First-principles data

formula & symmetry & theory & result \\
\hline
CaNiGe & #12 & r²SCAN & mean Bader basin volume (Ca) 14.6 Å³; mean Bader basin volume (Ni) 18.1 Å³; mean Bader basin volume (Ge) 27.0 Å³ \\
PaOBr & #12 & r²SCAN+rVV10 & mean Bader basin volume (Pa) 20.7 Å³; mean Bader basin volume (O) 11.5 Å³; mean Bader basin volume (Br) 34.3 Å³ \\
La4AgGa12 & Im-3m & r²SCAN & mean Bader basin volume (La) 22.2 Å³; mean Bader basin volume (Ag) 23.1 Å³; mean Bader basin volume (Ga) 20.6 Å³ \\
YScIn$_2$ & #123 & r²SCAN & mean Bader basin volume (Y) 17.9 Å³; mean Bader basin volume (Sc) 14.8 Å³; mean Bader basin volume (In) 32.4 Å³ \\
HfSb2 & Pnnm & r²SCAN & mean Bader basin volume (Hf) 15.6 Å³; mean Bader basin volume (Sb) 28.7 Å³ \\
RbLiHg$_2$Br$_6$ & #1 & r²SCAN+rVV10 & mean Bader basin volume (Rb) 29.6 Å³; mean Bader basin volume (Li) 4.2 Å³; mean Bader basin volume (Hg) 24.2 Å³; mean Bader basin volume (Br) 39.2 Å³ \\
Cs2TlBiBr6 & P21/c & r²SCAN+rVV10 & mean Bader basin volume (Cs) 40.2 Å³; mean Bader basin volume (Tl) 30.9 Å³; mean Bader basin volume (Bi) 21.8 Å³; mean Bader basin volume (Br) 42.2 Å³ \\
Cs$_2$HoTmSe$_4$ & #10 & r²SCAN+rVV10 & mean Bader basin volume (Cs) 36.2 Å³; mean Bader basin volume (Ho) 16.2 Å³; mean Bader basin volume (Tm) 15.4 Å³; mean Bader basin volume (Se) 36.4 Å³ \\
HfTa$_5$Mo$_6$ & #71 & r²SCAN & mean Bader basin volume (Hf) 13.8 Å³; mean Bader basin volume (Ta) 15.8 Å³; mean Bader basin volume (Mo) 18.3 Å³ \\
NbBS & #166 & r²SCAN+rVV10 & mean Bader basin volume (Nb) 11.6 Å³; mean Bader basin volume (B) 8.7 Å³; mean Bader basin volume (S) 22.0 Å³ \\
Hf$_3$Zr$_2$Rh$_2$ & #12 & r²SCAN & mean Bader basin volume (Hf) 18.4 Å³; mean Bader basin volume (Zr) 18.4 Å³; mean Bader basin volume (Rh) 25.2 Å³ \\
Pd$_5$ZnAl$_2$ & #139 & r²SCAN & mean Bader basin volume (Pd) 18.3 Å³; mean Bader basin volume (Zn) 12.1 Å³; mean Bader basin volume (Al) 5.5 Å³ \\
Zr$_4$TiIn$_5$ & #123 & r²SCAN & mean Bader basin volume (Zr) 18.3 Å³; mean Bader basin volume (Ti) 14.3 Å³; mean Bader basin volume (In) 25.4 Å³ \\
TiNiAs & #189 & r²SCAN & mean Bader basin volume (Ti) 10.3 Å³; mean Bader basin volume (Ni) 12.4 Å³; mean Bader basin volume (As) 18.5 Å³ \\
ReTeS & #216 & r²SCAN & mean Bader basin volume (Re) 14.9 Å³; mean Bader basin volume (Te) 28.9 Å³; mean Bader basin volume (S) 21.2 Å³ \\
Pd4Pt4Ga & I4/mmm & r²SCAN & mean Bader basin volume (Pd) 14.3 Å³; mean Bader basin volume (Pt) 16.4 Å³; mean Bader basin volume (Ga) 10.9 Å³ \\